Calculated properties

| Compound | Space group | Case | measured | Functional | Remark | Result |
|---|---|---|---|---|---|---|
| In2GaSbAs2 | P3m1, #156 | Si_Ga (next to 3 As and 1 Sb), 1 in every 6 substituted | - | GGA-PBE | - | calculated energy gap between occupied and unoccupied states 0.000 eV |
| HfNb2TiC4 | C2/m | - | - | LDA | - | average DOS within approximately ±0.2 eV of the Fermi level 0.319 states/eV per atom |
| CaF2-type CoSi2 | - | neutral Va_Si, 24 atoms per supercell | - | GGA-PBE | - | average outward movement of the atoms coordinating the defect site -0.014 angstrom; maximum atomic displacement in the host lattice 0.014 angstrom |
| α-Ta | - | - | shear modulus = 69.2 GPa (bcc), Young's modulus = 186 GPa (wire), C11 = 267 GPa (bcc, single crystal, 298 K), C12 = 157 GPa (bcc, single crystal, 300 K, adiabatic), C44 = 81.8 GPa (bcc, single crystal, 300 K, adiabatic) | r²SCAN | - | average DOS within approximately ±0.4 eV of the Fermi level 1.240 states/eV per atom; Hill shear modulus 69.35 GPa; Young's modulus (Voigt–Reuss–Hill average) 186.8 GPa; c11 280.2 GPa; c12 164.2 GPa; c44 78.16 GPa |
| hexagonal close-packed Mn(0001) surface | - | 12.0 Å thick film | Mn (I-43m): work function = 3.8 eV (photoelectric) | GGA-PBE | doubtful | work function φ 4.9 eV |
| hcp Hf | P63/mmc | (10-10) surface, 13.7 Å film | - | GGA-PBE | - | average DOS within approximately ±0.2 eV of the Fermi level 1.166 states/eV per atom |
| NbMoS4 | P-6m2, #187 | - | - | PBE+D3(BJ) | - | a 3.223 angstrom; unit-cell parameter c 11.94 angstrom |
| Co3Cu3Al2 | R-3m, #166 | - | - | r²SCAN | - | magnetic moment 0.5 μB per atom |
| TaSnS4 | P2/m | sheet, 1 layer | - | PBE+D3(BJ) | - | mean nearest-neighbour distance 2.493 angstrom; thickness between the outermost atoms 2.904 angstrom; a 3.508 angstrom; cell parameter along the b axis 6.464 angstrom |
| tetragonal SrRuO3 | I4/mcm, #140 | N_O (6-fold site), 4.17% N substitution | - | LDA | - | average DOS within approximately ±0.4 eV of the Fermi level 0.617 states/eV per atom; spin polarization P close to the Fermi level -11.02 %; total magnetization of the cell 9.463 μ_B; largest local magnetic moment (spin contribution) 1.084 μ_B |
| ordered Ga0.5Al0.5N(010) surface | Pmc21, #26 | 10.9 Å thick film | - | PBE0@PBE | - | ionization energy 7.1 eV |
| Ti2GaSeS2 | C2 | (100) surface, 14.1 Å film | - | GGA-PBEsol | - | average DOS within approximately ±0.2 eV of the Fermi level 0.550 states/eV per atom |
| PdNi2 | C2/c, #15 | - | - | GGA-PBEsol | - | shortest nearest-neighbor distance 2.503 angstrom |
| Ge3Si3N8 | Pm | - | - | PBE+D2 | doubtful: it includes the strain energy of another functional's geometry | heat of formation -0.7 eV atom⁻¹ |
| In2Ga2AlP5 | R3m | (11-20) surface, 4.0 Å film | - | PET-OMat-S (machine-learned potential) | - | surface energy γ 0.5 J/m2 |
| V2CO2 | I-4m2, #119 | 2D sheet, 1L nanosheet | - | PBE+D3(BJ) | - | heat of formation -1.2 eV atom⁻¹ |